First-principles data

| Crystal | Space group | System | Theory | Remark | Result |
|---|---|---|---|---|---|
| free pair of neutral aluminum and chromium atoms | - | lowest electronic state found, interaction energy divided by the bare nuclear Coulomb repulsion | scalar-relativistic r2SCAN | not checked against measurements | V(r)/[Z₁Z₂e²/(4πε₀r)] at a separation of 0.45 Å 0.0895; V(r)/[Z₁Z₂e²/(4πε₀r)] at a separation of 0.5 Å 0.0734; V(r)/[Z₁Z₂e²/(4πε₀r)] at a separation of 0.6 Å 0.0519; V(r)/[Z₁Z₂e²/(4πε₀r)] at a separation of 0.7 Å 0.0386; V(r)/[Z₁Z₂e²/(4πε₀r)] at a separation of 0.8 Å 0.0289; V(r)/[Z₁Z₂e²/(4πε₀r)] at a separation of 0.9 Å 0.0208 |
| gas-phase dissociation WF5(OEt)⁺ → WF5 + OEt⁺ (rearranged) | - | - | ωB97M-V//ωB97X-D3(BJ) | not checked against measurements; the ion is at best metastable | dissociation energy (T = 0 K) -0.79 eV |
| gaseous CH2CHCCF2 | - | - | ωB97M-V//ωB97X-D3(BJ) | not checked against measurements | adiabatic ionization potential 8.49 eV |
| sinoite (Si2N2O) | - | F_O–O_N complex, lowest-energy configuration for each charge state | DD-r2SCAN | the pair may not be bound; not checked against measurements | lowest of the three principal elastic dipole components, charge +2, Fermi level pinned to the VBM (positive = lattice dilation) -11.0 eV; intermediate principal value of the force dipole tensor (elastic dipole, positive for dilation of the crystal) in the +2 charge state, E_F at the valence band top -5.0 eV; maximum principal elastic dipole, charge +2, E_F − E_VBM = 0 (positive for expansion) -1.6 eV |
| amorphous HfO2 film surface with an areal OH density of 6.7/nm² | - | (cyclopentadienyl)tris(dimethylamido)hafnium adsorbed on a full inhibitor layer of 3-hexyne (bound by hexyne + H* → C6H11*; 2.5 per nm²), 1.19 nm² surface unit cell, gas-phase pressure of 10 Pa | transition-state theory on r2SCAN+rVV10 | not checked against measurements; one patch of a glass that a learned potential made; with estimated vibrations | log₁₀ of the equilibrium fractional surface coverage of the undissociated molecule at 250 °C, reactions excluded -8.7 |
| alpha-Al2O3 | - | Cd_Al center, lowest-energy configuration for each charge state | r2SCAN | not checked against measurements | defect relaxation volume for q = 0 11.2 Å^3 |
| free pair of neutral neon and cadmium atoms | - | lowest-energy state found, zero impact parameter, as a function of c.m. collision energy | scalar-relativistic r2SCAN | not checked against measurements | closest-approach distance at 1000 eV 0.4924 Å; closest-approach distance at 3000 eV 0.3231 Å |
| a-BN (sp²) | - | one NH3 molecule, deepest energy well in a single cell, centered 1.93 Å from the closest atom of the undisturbed matrix, with a closest contact of 1.58 Å between N and B | PBE0-D3(BJ) on r2SCAN+rVV10 geometries | not checked against measurements; the glass is a bond-switching model; bonds of the glass change; for the intact gas, which may also react with the glass | incorporation energy relative to the isolated gas species (negative if bound) -1.37 eV |
| amorphous In-Ga-Zn oxide (In:Ga:Zn = 1:3:6) | - | O atom (bonded to 1 In, 1 Ga and 1 Zn; 2.72 Å from the defect) at interstitial H (charge -1; as H on metal; nearest metals Ga at 1.7 Å, Zn at 1.8 Å, Ga at 2.2 Å, Ga at 2.6 Å and In at 3.5 Å) | HSE06 on r2SCAN geometries | such values missed their lab check; a learned potential made the glass; usually not the lowest form at this charge; the sign means little, as η is near 1 | oxygen-17 quadrupolar coupling C_Q 4.78 MHz |
| gas-phase protolysis Mo(CH2CHCH2)Cp(CO)2 + HCl → Mo(CH2CHCH2)Cl(CO)2 + CpH | - | - | transition-state theory with Eckart tunneling on r2SCAN-D4//ωB97X-D3(BJ) | the same calculation in ωB97M-V missed its lab check on rates | common logarithm of the high-pressure limiting rate coefficient in cm³ molecule⁻¹ s⁻¹ at 100 °C -28.7; common logarithm of the high-pressure limiting rate coefficient in cm³ molecule⁻¹ s⁻¹ at 200 °C -25.5; common logarithm of the high-pressure limiting rate coefficient in cm³ molecule⁻¹ s⁻¹ at 300 °C -23.3; common logarithm of the high-pressure limiting rate coefficient in cm³ molecule⁻¹ s⁻¹ at 400 °C -21.8 |
| rhombohedral ordered PbZr0.5Ti0.5O3 | R3m | W_Pb center, lattice site of multiplicity 3 and Wyckoff letter a, bonded to 9 O, bond lengths averaging 2.77 Å | HSE06 | spin-orbit coupling matters here, and is left out; less sure for a partly filled d or f shell; the host's gap is unsure | transition level (0/-3) above E_v 3.16 eV; transition level (0/-3) below E_c 0.77 eV; transition level (-3/-4) above E_v 3.61 eV; transition level (-3/-4) below E_c 0.31 eV |
| gaseous BCl2(O2CH)⁻ | - | doublet, anion of: dichloro(formato)borane | ωB97X-D3(BJ) | - | central atom–ligand distance d(B–Cl) 1.869 Å; central atom–ligand distance d(B–O) 1.478 Å; angle between two B–Cl bonds 109 °; smallest angle between B–Cl and B–O bonds at the same B atom 113 °; largest angle subtended at B by Cl and O 115 °; angle between two B–O bonds 91 ° |
| aqueous Si(OSiH3)2F-OSiH3 + NH3 reaction (Si–O cleavage, SiO2 cluster model) | - | 3 extra explicit H2O, [etchant] = 1 M, associative pathway | PBE0-D3(BJ)/SMD//B3LYP-D4 | this method missed its lab check; the change with temperature is unreliable | log10 of the Eyring rate constant per bond (s⁻¹) at 80 °C and 1 M etchant -0.9 |
| β-Ga2O3 | C2/m | N_O–Li_i complex, lowest-energy configuration for each charge state | r2SCAN | not checked against measurements | lowest eigenvalue of the elastic dipole tensor in charge state 0 (positive for lattice expansion) 3.9 eV; intermediate principal elastic dipole component, charge 0 (sign convention: positive = expansive) 8.0 eV; largest eigenvalue of the defect force-dipole tensor at charge 0 (positive when the defect expands the lattice) 16.0 eV |
| amorphous 3:1:1 indium-gallium-zinc oxide | - | O atom (of a hydroxyl; neighbours Zn at 2.12 Å (which has 4 O), In at 2.22 Å (6 O), In at 2.23 Å (5 O); H at 0.975 Å; 0.97 Å from the defect) at interstitial H (charge +1; as a hydroxyl; nearest metals In at 2.5 Å, Zn at 2.6 Å, In at 2.8 Å, In at 2.8 Å and Zn at 2.8 Å) | r2SCAN ΔSCF | a learned potential made the glass; includes a lasting rearrangement of the glass; without the cell's charged background, about 0.2 eV higher per unit of positive charge | ΔE_B(O 1s) with respect to the pristine-film O average 1.65 eV |
| free-standing (001) slab of polar orthorhombic (Pca21) ZrO2 with 2 cation layers | - | polarized along c, with OH⁻ and H⁺ bound to the positive and negative surfaces respectively, each at a coverage of 1 per 27 Å² | r2SCAN on r2SCAN+rVV10 geometries | not checked against measurements; it may have no barrier to the lower form; sensitive to the arrangement of H; only metastable | vacuum level offset ΔE_vac (positive polar face minus negative polar face) 0.28 eV |